the reaction Me-amd* → CH₃NC(CH₃)NCH₂* + H* on the Cu(111) surface (Me-amd: N,N'-dimethylacetamidinate) was studied in rev-vdW-DF2 (remark: this method missed its lab check), where its activation barrier from the adsorbed reactant equals 1.21 eV.

the reaction SiCl3* → SiCl2* + Cl* on Rh(100) was studied in rev-vdW-DF2 (remark: this method missed its lab check), where its activation barrier from the adsorbed reactant equals 0.03 eV.

Within rev-vdW-DF2, the reaction Hf(N(CH3)2)Cp(NH)* → Hf(HN(CH3)2)CpN* on Hf/N-terminated HfN(100) (remark: this method missed its lab check) is found to have an activation barrier from the adsorbed reactant of 2.81 eV.

the reaction cyclo[C(CC)CHCHCHCH]* → CHCHCHCHCCC* on Mo(110) precovered with 10.7 O per nm² (A = 1.12 nm²) was studied in r2SCAN+rVV10//rev-vdW-DF2 (remark: the same calculation in rev-vdW-DF2 missed its lab check on clean surfaces' barriers; the layer rearranges into a higher form than its reference, and a lower one may exist; the layer has a lower arrangement that the search missed; the barrier may be far too high, as the path may not begin at the reactant's lowest pose), where its activation barrier from the adsorbed reactant equals 1.47 eV and its reverse activation barrier from the adsorbed product equals 0.99 eV.

the reaction Al(CH3CH(CH2)CH3)(dmap)* → Al(dmap)* + CH3CH(CH2)CH3* on Al/Cu-terminated θ-CuAl2(101) (dmap: 1-dimethylamino-2-propoxide) was studied in r2SCAN+rVV10//rev-vdW-DF2 (remark: the same calculation in rev-vdW-DF2 missed its lab check), where its activation barrier from the adsorbed reactant equals 1.02 eV.

Within r2SCAN+rVV10//rev-vdW-DF2, (CH₃)₃CNH₂* → CH₃C(CH₂)(CH₃)NH₂* + H* on Ru(0001) at an hfac precoverage of 1.3 nm⁻² (1.59 nm² cell, hfac: hexafluoroacetylacetonate) (remark: the same calculation in rev-vdW-DF2 missed its lab check on clean surfaces' barriers) is found to have an activation barrier from the adsorbed reactant of 0.52 eV.

Within rev-vdW-DF2, the reaction Ir(CH2CHCHCH2)(Cp)* → Ir(Cp)* + CH2CHCHCH2* on Ir(111) precovered with 5.6 NH per nm² (A = 1.61 nm²) (remark: this method missed its lab check on clean surfaces' barriers; the layer rearranges into a lower form than its reference; the layer has a lower arrangement that the search missed; counts from the reactant's rearranged layer; the top may be too high, as its layer is in a higher form than the reactant's; the search may have missed a lower arrangement of the layer; DFT didn't follow the whole path) is found to have an activation barrier from the adsorbed reactant of 2.29 eV.

the reaction Al(N(CH3)2)(Me-amd)* → Al(Me-amd)* + N(CH3)2* on Al-terminated Ni2Al3(10-11) (Me-amd: N,N'-dimethylacetamidinate) was studied in rev-vdW-DF2 (remark: this method missed its lab check), where its activation barrier from the adsorbed reactant equals 0.63 eV.

scission of surface-bound CH₃NH into surface-bound CH₃ and NH on the Al/Ru termination of RuAl(110) was studied in RPBE//rev-vdW-DF2, where its activation barrier from the adsorbed reactant equals 1.52 eV.

Within r2SCAN+rVV10//rev-vdW-DF2, the reaction Rh(CO)* → Rh* + CO* on Si-terminated MnP-type RhSi(011) (axes b < a < c) precovered with 15.2 Si per nm² (A = 1.58 nm²) (remark: the same calculation in rev-vdW-DF2 missed its lab check on clean surfaces' barriers; the surface itself rearranges; the top lies below the separated reactants or products) is found to have an activation barrier from the adsorbed reactant of 1.10 eV and a reverse activation barrier from the separately adsorbed products of -0.10 eV.

conversion of the ring species cyclo[CH(SiCl₂)CHCHCHCH]* to cyclo[CH(SiCl)CHCHCHCH]* with release of Cl* onto Si/Ti-terminated Ti₅Si₃(0001) was studied in r2SCAN+rVV10//rev-vdW-DF2 (remark: the same calculation in rev-vdW-DF2 missed its lab check; run without spin, with rev-vdW-DF2's change with spin added; the program warned about an electronic state; the path may rise further; only an estimate, as no saddle converged; the top lies below the separated reactants or products), where its activation barrier from the adsorbed reactant equals -0.09 eV.

the reaction BF3* → BF2* + F* on Pt(111) was studied in r2SCAN+rVV10//rev-vdW-DF2 (remark: the same calculation in rev-vdW-DF2 missed its lab check), where its activation barrier from the adsorbed reactant equals 1.28 eV and its energy of the transition state relative to the gas-phase reactant equals 0.95 eV.